Calculated properties

vdW-DF3-opt2 run on PdCuTe4 (space group #10), point defect P_{Te} (next to 1 Cu and 2 Pd), 1 in 32 finished: density of states within about 0.4 eV of the Fermi level = 0.516 states/eV per atom
DFT-HSE06 run on RbK3Au2P2 (space group #6), point defect Au_{K}⁰ (site 3 of 3), 32-atom cell finished: calculated widest gap near the Fermi level = 0.884 eV, calculated gap between filled and empty levels = 0.884 eV
DFT-r2SCAN run on CsRbCd2Sb2 (space group #99) finished: density of states within about 0.4 eV of the Fermi level = 0.109 states/eV per atom
DFT-r2SCAN run on ZrTa3Al2C2 (space group #156) finished: density of states within about 0.4 eV of the Fermi level = 0.307 states/eV per atom
DFT-PBEsol run on Hf3MnN (space group #63), (1 1 0) slab, 12.4 Å film finished: net moment = 0.12 μB per atom
DFT-HSE06 run on Ti3TaN (space group #221), point defect V_{N}⁰, 40-atom cell, from the pure elements (remark: doubtful: it includes the strain energy of another functional's geometry) finished: defect formation energy = 4.45 eV
DFT-r2SCAN run on Pb3SnSe2Te2 (space group #8), (0 1 0) slab, 4.4 Å film finished: electron affinity = 3.35 eV
HISS run on ZrI2 (zirconium diiodide), sheet (remark: doubtful: the step to a band edge, which was taken from another method's bands, may not hold here) finished: calculated widest gap near the Fermi level = 0.829 eV, calculated gap between filled and empty levels = 0.829 eV
DFT-r2SCAN run on BaScAgS2Se (space group #63), point defect Co_{Ag}, 1 in 6 (remark: doubtful: the run may have ended in a false, metastable or unconverged electronic or spin state) finished: substitution energy = 0.03 eV
SOGGA run on TiNiC (space group P-62m), B substituting for C (next to 3 Ni and 6 Ti), 1 in 9 finished: substitution energy = -0.35 eV
PET-OMAD-S+D3(BJ) (machine-learned potential) run on Cd8Hg2TeS3Se6 (space group Pm) finished: energy of formation = -0.43 eV per atom
DFT-r2SCAN run on Au3SbBi2 (space group #63), (1 0 0) slab, 6.8 Å film finished: surface energy = 0.52 J/m²
MACE-MPA-0 (machine-learned potential) run on Zr2ZnN (space group #63) finished: bulk modulus = 138 GPa
DFT-r2SCAN run on CrIr2Rh (space group #119), (1 0 0) slab, 5.6 Å film finished: density of states within about 0.2 eV of the Fermi level = 1.050 states/eV per atom, spin polarisation near the Fermi level = 30.32 %, largest spin moment on one atom = 3.477 μB
DFT-r2SCAN run on Cu3AsS4 (space group I-42m), Ni substituting for Cu (site 1 of 2), 1 in 15 finished: lattice constant a = 5.259 Å, lattice constant c = 10.45 Å, mean distance from the doped site to its 4 nearest neighbours = 2.193 Å, change in volume per atom = -0.314 %
WC run on Ti2ZnAl3, (100) film, about 8 Å thick (on the ordered crystal's own axes), with Sn for the outermost Al finished: work function = 4.19 eV